W5 on F-terminated α-Al₂O₃(0001) (bridging F density 15.3 nm⁻²) (most favorable stacked or standing-up configuration) was studied in r2SCAN+rVV10 (remark: the program warned about an electronic state), where its shortest W-W distance within the cluster equals 2.30 Å, its shortest distance to a surface F atom equals 2.36 Å, its net Bader charge on the cluster equals 0.09 e, its net Hirshfeld spin moment on the cluster equals 0.1 μB and its adhesion energy against the free cluster frozen in this shape (positive if bound) equals 0.72 eV. Within PBEsol, 6-atom tungsten cluster on the (111) surface of rhodium (most favorable stacked or standing-up configuration) is found to have a shortest W-W distance within the cluster of 2.42 Å, a shortest distance to a surface Rh atom of 2.45 Å, a net Bader charge on the cluster of 2.15 e, a net Hirshfeld spin moment on the cluster of 0.0 μB and an adhesion energy against the free cluster frozen in this shape (positive if bound) of 20.10 eV. Within PBEsol, a supported W_4 cluster on bare θ-TaN(0001), Ta-terminated (most stable horizontal arrangement) is found to have a shortest W-W distance within the cluster of 2.50 Å, a shortest distance to a surface Ta atom of 2.60 Å, a net Bader charge on the cluster of -1.29 e, a net Hirshfeld spin moment on the cluster of 0.0 μB and an adhesion energy against the free cluster frozen in this shape (positive if bound) of 16.89 eV. the W6 cluster on a (101)-oriented α-cristobalite SiO₂ substrate with an areal density of 4.9 Si-CH₃/nm² (most favorable stacked or standing-up configuration) was studied in r2SCAN+rVV10, where its shortest W-W distance within the cluster equals 2.40 Å, its shortest distance to a surface H atom equals 2.18 Å, its net Bader charge on the cluster equals 0.19 e, its net Hirshfeld spin moment on the cluster equals 1.9 μB and its adhesion energy against the free cluster frozen in this shape (positive if bound) equals 1.80 eV. Within r2SCAN+rVV10, a cluster of 6 W atoms on the bare AlN(10-10) surface (most stable horizontal arrangement) (remark: the flat form isn't level) is found to have a shortest W-W distance within the cluster of 2.31 Å, a shortest distance to a surface N atom of 1.98 Å, a net Bader charge on the cluster of 0.40 e, a net Hirshfeld spin moment on the cluster of 4.1 μB and an adhesion energy against the free cluster frozen in this shape (positive if bound) of 13.64 eV. W_4 on single-layer MoSe₂ (most stable horizontal arrangement) was studied in r2SCAN+rVV10, where its shortest W-W distance within the cluster equals 2.32 Å, its shortest distance to a surface Se atom equals 2.51 Å, its net Bader charge on the cluster equals 0.88 e, its net Hirshfeld spin moment on the cluster equals 1.3 μB and its adhesion energy against the free cluster frozen in this shape (positive if bound) equals 3.38 eV. W_5 cluster on the clean α-MoO₃(010) surface (most stable horizontal arrangement) was studied in r2SCAN+rVV10, where its shortest W-W distance within the cluster equals 2.44 Å, its shortest distance to a surface O atom equals 1.85 Å, its net Bader charge on the cluster equals 5.91 e, its net Hirshfeld spin moment on the cluster equals 0.0 μB and its adhesion energy against the free cluster frozen in this shape (positive if bound) equals 18.11 eV. a 5-atom W cluster on bare TiN(100) (lowest heaped or upright form) was studied in r2SCAN+rVV10 (remark: the program warned about an electronic state), where its shortest W-W distance within the cluster equals 2.53 Å, its shortest distance to a surface N atom equals 2.00 Å, its net Bader charge on the cluster equals 0.36 e, its net Hirshfeld spin moment on the cluster equals 0.0 μB and its adhesion energy against the free cluster frozen in this shape (positive if bound) equals 11.66 eV. 6-atom tungsten cluster on the (100) surface of copper (most favorable stacked or standing-up configuration) was studied in r2SCAN+rVV10, where its shortest W-W distance within the cluster equals 2.38 Å, its shortest distance to a surface Cu atom equals 2.53 Å, its net Bader charge on the cluster equals 1.10 e, its net Hirshfeld spin moment on the cluster equals 0.0 μB and its adhesion energy against the free cluster frozen in this shape (positive if bound) equals 12.58 eV. Within r2SCAN+rVV10, a cluster of 4 tungsten atoms on an octahedrally coordinated (1T) HfS₂ monolayer (most stable horizontal arrangement) (remark: the flat form isn't level) is found to have a shortest W-W distance within the cluster of 2.37 Å, a shortest distance to a surface S atom of 2.30 Å, a net Bader charge on the cluster of 1.80 e, a net Hirshfeld spin moment on the cluster of 0.0 μB and an adhesion energy against the free cluster frozen in this shape (positive if bound) of 8.07 eV.